Task: estimate the r2SCAN+rVV10 result for the band of the torsion of OH bonded to Si (one mode per cell) at the reacting site before the step Hf-O-H* + SiH(NMe2)3 → Hf-O-SiH(NMe2)2* + HNMe2 (earlier: HfCl4 binds at O-H and loses Cl as HCl, then H2O replaces the grafted group's Cl with OH, releasing HCl (three times)) on low-cristobalite SiO2(101) (single-silanol coverage: 4.9 nm⁻²) (computational cell 1.6 nm² in area) (remark: not checked against measurements).
Answer: infrared intensity I_⊥ (per cell, field perpendicular to the surface plane) 24 km/mol